First-principles data

compound & symmetry & system & functional & remark & result \\
\hline
BCl3/Si(100)-(2×1) with OH and H on opposite ends of each dimer and every OH on the same side of the row & - & non-dissociative adsorption, θ = 0.85 nm⁻² & r²SCAN+rVV10 & at best metastable, as a reacted form is lower in r2SCAN+rVV10; some Bader basins are ill defined & Bader net charge on the adsorbed molecule or its fragments -0.02 e \\
low-density amorphous structure of InGaZnO4 at 5.24 grams per cubic centimetre & - & Ga atom (bonded to 4 O at 1.85 to 1.88 Å), undefected host, quenched structure no. 1 & LAK on r²SCAN geometries & such values missed their lab check; a learned potential made the glass & ⁷¹Ga quadrupole coupling C_Q (eQV_zz/h) 4.7 MHz \\
Si-N cleavage reaction in silicon nitride wet etching by aqueous HF2⁻ (model cluster Si(NH2)2F-NHSiH3) & - & 3 added explicit waters, c(etchant) = 1 mol/L, along the associative path & ωB97M-V/SMD//B3LYP-D4 & this method missed its lab check & electronic energy change from the isolated reactants to intermediate 3 (adduct) -85.5 kJ/mol; electronic energy of the fourth saddle point (hydrogen transfer) measured from the separated-reactant limit -62.1 kJ/mol; electronic energy change from the separate reactants to the fourth intermediate (adduct) -71.9 kJ/mol; electronic energy of the fifth transition state (Si–N bond breaking) relative to the isolated reactants -63.5 kJ/mol; electronic energy of the product complex relative to the isolated reactants -131.2 kJ/mol \\
thermal ALD of IrSi on Si-terminated IrSi(011) (b < a < c setting) using Ir(CH2CHCH2)(CO)3 followed by SiH4 & - & doses: 10 Pa for 2 s then 100 Pa for 10 s, with 5 s purges & a mean-field microkinetic model on RPBE//rev-vdW-DF2 (worse than guessing on published processes) & this model missed its lab check; growth from the precursor alone may be false; the model has no sink for the precursor's carbon, so any that stays limits growth; self-limited growth, off the film's composition & net Ir gain per ALD cycle at a substrate temperature of 200 °C 0.45 atoms/nm²; net Si gain per ALD cycle at a substrate temperature of 200 °C 0.72 atoms/nm² \\
O-vacancy defect in a-In-Ga-Zn-O of metal composition In:Ga:Zn = 2:1:2 (atomic) & - & 161-atom supercell, sample 5 & HSE06 + transition-state theory with r²SCAN prefactors & a learned potential made the glass; not checked against measurements; corrected for the glass's own relaxation & trap-limited defect diffusivity at 100 °C as log10(D in cm²/s), EF at the CBM, trapping in charge state 0 -21.8; trap-limited defect diffusivity at 200 °C as log10(D in cm²/s), EF at the CBM, trapping in charge state 0 -17.8; trap-limited defect diffusivity at 300 °C as log10(D in cm²/s), EF at the CBM, trapping in charge state 0 -15.3; trap-limited defect diffusivity at 400 °C as log10(D in cm²/s), EF at the CBM, trapping in charge state 0 -13.5 \\
Cl occupying a single Al vacancy 5.5 Å below the γ-TiAl(110) surface with Al termination & - & reference cell for Miller indices: 4 atoms & RPBE on rescaled rev-vdW-DF2 geometries & the same calculation in rev-vdW-DF2 missed its lab check on pure metals & reaction energy for substituting Cl for Al, consuming HCl(g) and yielding ½ H2(g) and Al(s) 2.87 eV \\
aqueous cleavage of the Si-Si bond of SiH3-SiH3 (a cluster model of silicon) by acid hydrolysis with H3O⁺ & - & direct reaction in 1 M etchant without forming an adduct, 3 extra explicit solvent waters & ωB97M-V/C-PCM//B3LYP-D4 & this method missed its lab check; the change with temperature is unreliable; probably too high, as the hydronium must stay beside the bond & log10 of the pseudo-first-order Eyring rate constant per bond in s⁻¹ at 80 °C and 1 mol/L etchant -14.8; log10 of the pseudo-first-order Eyring rate constant per bond in s⁻¹ at 160 °C and 1 mol/L etchant -11.3 \\
CHCO* → CH* + CO* on Ni(111) & - & - & rev-vdW-DF2 & this method missed its lab check & intrinsic activation energy of the surface step, from the adsorbed reactant 0.31 eV \\
ring-opening step cyclo[CCCHCHCHCH]* → CCHCHCHCHC* on the Si-terminated Mo3Si(110) surface & - & - & r²SCAN+rVV10//rev-vdW-DF2 & the same calculation in rev-vdW-DF2 missed its lab check & intrinsic activation energy of the surface step, from the adsorbed reactant 1.59 eV \\
ZrO2 (polar orthorhombic Pca2₁) doped with Mg on 6.25% of the cation sublattice and charge-balanced by vacancies on 3.12% of O sites & - & (001) growth plane, 0% biaxial strain, disorder represented by a single quasi-random Zr30Mg2O62 supercell & DFT-PBEsol & not checked against measurements; linear only in small fields & orientationally averaged static dielectric constant, clamped cell 31.2; εzz^S (static, z along the film normal) 42.7; low-frequency dielectric constant along [100], the long axis, at constant strain 22.1; ε22^S (static) 28.7; static dielectric tensor component ε33 at fixed strain, with 3 along the polar axis c 42.7 \\
monoclinic hafnium(IV) oxide & P2_1/c & Tc-for-Hf substitution, net spin 2 μB at charge -1 and 1 μB at charge -2 & DFT-r2SCAN & this method missed its lab check & transition level ε(-1/-2) measured from the VBM 4.11 eV; transition level ε(-1/-2) measured down from the CBM 0.48 eV \\
amorphous 2:1:1 indium-gallium-zinc oxide & - & O atom (bonded to 2 In and 2 Zn; 3.94 Å from the defect) at an O vacancy holding two H (charge +2; as one H on metal and a hydroxyl; the missing O was bonded to 3 In; nearest metals In at 1.9 Å, In at 2.1 Å, In at 2.3 Å, In at 3.1 Å and Ga at 3.3 Å) & LAK on r²SCAN geometries & such values missed their lab check; a learned potential made the glass & ¹⁷O C_Q -1.79 MHz \\